DFT results

Q: What does DFT (PBE) give for neutral interstitial F (F_i) in ordered Rb0.5Na0.5HO [No. 6] (under +1% of biaxial strain in the (001) plane (on the ordered crystal's own axes), 36-atom cell)?
A: The largest host-atom relaxation distance is 1.161 Å.

Task: estimate the DFT (PBEsol) result for a neutral N interstitial in Li3Ti8O16 [P-4m2] (27-atom cell).
Answer: largest host-atom relaxation distance 1.071 Å

Task: estimate the r2SCAN meta-GGA result for neutral interstitial Rh (Rh_i) in antifluorite Rh2As (24-atom cell).
Answer: largest host-atom relaxation distance 0.059 Å

Task: estimate the DFT (PBEsol) result for neutral interstitial H (H_i) in BiPd [No. 194] (32-atom cell).
Answer: largest host-atom relaxation distance 0.172 Å

Q: What does DFT (PBEsol) give for neutral interstitial Hf (Hf_i) in ordered Hf0.5Zr0.5O2 [No. 115] (24-atom cell)?
A: The largest host-atom relaxation distance is 2.427 Å.

Task: estimate the r2SCAN meta-GGA result for neutral interstitial B (B_i) in HfNbC2 [No. 123] (32-atom cell).
Answer: largest host-atom relaxation distance 0.491 Å

Q: What does DFT (PBEsol) give for neutral interstitial Cu (Cu_i) in ordered GaP0.5As0.5 [No. 8] (under -0.75% of biaxial strain in the (11-20) plane ({110} on the underlying cubic axes), 36-atom cell)?
A: The largest host-atom relaxation distance is 0.079 Å.

Task: estimate the DFT (PBE) result for neutral interstitial O (O_i) in LaZnPO [No. 59] (under +0.5% of biaxial strain in the (100) plane (on the ordered crystal's own axes), 32-atom cell).
Answer: largest host-atom relaxation distance 0.428 Å

Q: What does r2SCAN meta-GGA give for neutral interstitial H (H_i) in ZrTa2C3 [No. 164] (36-atom cell)?
A: The largest host-atom relaxation distance is 0.108 Å.

Q: What does DFT (PBEsol) give for neutral interstitial O (O_i) in silica [No. 2] (36-atom cell)?
A: The largest host-atom relaxation distance is 0.651 Å.

Task: estimate the DFT (PBE) result for neutral interstitial H (H_i) in lithium fluoride [No. 139] (under +0.5% of biaxial strain in the (001) plane, 32-atom cell).
Answer: largest host-atom relaxation distance 0.185 Å

Task: estimate the DFT (PBE) result for neutral interstitial Ba (Ba_i) in Li2BaSi [No. 59] (32-atom cell).
Answer: largest host-atom relaxation distance 1.564 Å

Q: What does DFT (PBE) give for neutral interstitial N (N_i) in TaNbN [No. 129] (24-atom cell)?
A: The largest host-atom relaxation distance is 0.266 Å.

Q: What does DFT (PBEsol) give for a neutral Y-on-Nb antisite in YNbO4 [P2/c] (24-atom cell)?
A: The largest host-atom relaxation distance is 0.346 Å.

Task: estimate the DFT (PBEsol) result for neutral interstitial S (S_i) in ordered Mg0.75Zn0.25S0.5Te0.5 [No. 35] (32-atom cell).
Answer: largest host-atom relaxation distance 1.910 Å

Task: estimate the DFT (PBEsol) result for a neutral H interstitial in Mg3Cd3S5Se [P3m1] (36-atom cell).
Answer: largest host-atom relaxation distance 0.282 Å

Task: estimate the DFT (PBEsol) result for a neutral H interstitial in SnGeSi2O8 [Imm2] (36-atom cell).
Answer: largest host-atom relaxation distance 0.274 Å

Q: What does DFT (PBE) give for the neutral B vacancy (VB) (site 1 of 2) in CoNiB2 [No. 38] (24-atom cell)?
A: The largest host-atom relaxation distance is 0.106 Å.

Task: estimate the DFT (PBE) result for a neutral Ga interstitial in GaAlN2 [Cm] (48-atom cell).
Answer: largest host-atom relaxation distance 0.883 Å

Task: estimate the DFT (PBEsol) result for a neutral H interstitial in HfTaC2 [R-3m] (28-atom cell).
Answer: largest host-atom relaxation distance 0.084 Å

Task: estimate the r2SCAN meta-GGA result for neutral interstitial H (H_i) in ordered CdGe0.5Si0.5O3 [No. 146] (40-atom cell).
Answer: largest host-atom relaxation distance 0.731 Å

Q: What does DFT (PBE) give for a neutral Si interstitial in GeSi2N4 [Cc] (28-atom cell)?
A: The largest host-atom relaxation distance is 0.798 Å.

Q: What does DFT (PBEsol) give for neutral interstitial F (F_i) in diamond cubic silicon [No. 227] (32-atom cell)?
A: The largest host-atom relaxation distance is 0.582 Å.

Q: What does r2SCAN meta-GGA give for neutral interstitial Cu (Cu_i) in CaPbMo2O8 [No. 82] (24-atom cell)?
A: The largest host-atom relaxation distance is 0.205 Å.